At the PBEsol level, diffusion of the pair of substitutional Al and a vacancy on Si sites along the (114)[1-10] symmetric tilt grain boundary in C11b WSi2 (remark: not checked against measurements) shows a segregation energy referenced to the identical defect in bulk WSi2 (negative values favor segregation) of -2.08 eV.